Calculated properties

formula	case	functional	remark	result
H-passivated Ge(100)-(2×1), each dimer atom bonded to one H	reaction Ge-H* + MgCp2 → Ge-Mg(C5H5)* + CpH (ligand exchange on a hydrogen-ended surface), in-plane supercell area 1.28 nm²	r²SCAN+rVV10	-	zero-point correction to the activation barrier (from the adsorbed state) -0.06 eV; zero-point correction to the transition-state energy (relative to the separated reactants) -0.05 eV; zero-point correction to the adsorption energy before reaction 0.01 eV; zero-point correction to the reaction energy (from the separated reactants to the separated products) 0.06 eV
hydroxylated (001) surface of anatase TiO2, bearing 4.7 terminal OH groups per square nanometre	reaction (O)2Ti(OiPr)2* + H2O → (O)2Ti(OH)(OiPr)* + iPrOH (co-reactant's ligand exchange; following O-H* + Ti(OiPr)4 → O-Ti(OiPr)3* + iPrOH and then O-H* + O-Ti(OiPr)3* → (O)2Ti(OiPr)2* + iPrOH; the grafted Ti is bonded to two O of the surface), in-plane supercell area 1.28 nm²	r²SCAN+rVV10	-	zero-point correction to the activation barrier (from the adsorbed state) -0.06 eV; zero-point correction to the transition-state energy (relative to the separated reactants) 0.06 eV; zero-point correction to the adsorption energy before reaction 0.12 eV; zero-point correction to the reaction energy (from the separated reactants to the separated products) 0.07 eV
SiO2(101) (α-cristobalite, 4.9 single silanols/nm²)	reaction O-SiMe2(OMe)* + H2O → O-SiMe2(OH)* + MeOH (co-reactant's ligand exchange; following O-H* + SiMe2(OMe)2 → O-SiMe2(OMe)* + MeOH; the grafted Si is bonded to one O of the surface), A_cell = 1.63 nm²	r²SCAN+rVV10	-	zero-point correction to the activation barrier (from the adsorbed state) -0.07 eV; zero-point correction to the transition-state energy (relative to the separated reactants) 0.04 eV; zero-point correction to the adsorption energy before reaction 0.11 eV; zero-point correction to the reaction energy (from the separated reactants to the separated products) 0.11 eV
amorphous Si2N2O terminated with 1.7 NH2, 3.4 OH and 3.4 NH groups per nm²	etch step (*N)(*O)2Si(NH2) + HCl(g) → (*N)(*O)2SiCl + NH3(g) (HCl replacing NH2), central Si with r(Si–O) = 1.63, 1.64 Å and r(Si–N) = 1.71, 1.72 Å before reaction, scissile bond 1.71 Å, A_cell = 1.18 nm²	r²SCAN+rVV10	a proton is already shared or passed in the adsorbed state; one patch of a glass that a learned potential made; one site of one small amorphous model; the saddle covers only a later part of the step; the surface is metastable, as it has a lower form	zero-point correction to the activation barrier (from the adsorbed state) 0.02 eV
otherwise adsorbate-free Si0.5Ge0.5(001) 2×1 surface, epitaxially strained to Si (−2.0%)	reaction SnH3* → SnH2* + H* (decomposition of an adsorbed fragment; the group's H moves to a surface Si atom that is three or more bonds from its site, and its Sn atom bonds to a surface Si atom that is two bonds from its site) at the two atoms of one dimer (Si-SnH3 and Si-H), in-plane supercell area 2.36 nm²	r²SCAN+rVV10	one random arrangement of the alloy	zero-point correction to the activation barrier -0.03 eV
otherwise bare InP(111)A-(2 × 2) surface	reaction AsH2C(CH3)3(g) + Cl* → AsHC(CH3)3* + HCl(g) (exchange with a surface group; the molecule's H atom bonds to the surface group's Cl atom, and the rest of the molecule stays on the surface) at a surface In atom, H on an adjacent P, 1.80 nm² surface cell	r²SCAN+rVV10	-	zero-point correction to the activation barrier (from the adsorbed state) -0.05 eV; zero-point correction to the transition-state energy (relative to the separated reactants) -0.04 eV; zero-point correction to the adsorption energy before reaction 0.01 eV; zero-point correction to the reaction energy (from the separated reactants to the separated products) -0.06 eV
HfF4(100) surface	ligand transfer F* + SiCl3(CH3) → Cl* + SiFCl2(CH3), which hands Cl to a top Hf atom (originally bonded to 6 F), 1.52 nm² slab cell	r²SCAN+rVV10	-	zero-point correction to the activation barrier (from the adsorbed state) 0.00 eV; zero-point correction to the transition-state energy (relative to the separated reactants) 0.03 eV; zero-point correction to the adsorption energy before reaction 0.03 eV; zero-point correction to the reaction energy (from the separated reactants to the separated products) 0.01 eV
bare Si(100) surface, p(2×2) buckled-dimer reconstruction	reaction ZrCp(NMe2)3 → Zr(C5H5)(NMe2)2* + NMe2* (dissociative adsorption), A_cell = 1.18 nm²	r²SCAN+rVV10	crowded by its periodic images	zero-point correction to the activation barrier (from the adsorbed state) -0.02 eV; zero-point correction to the transition-state energy (relative to the separated reactants) 0.06 eV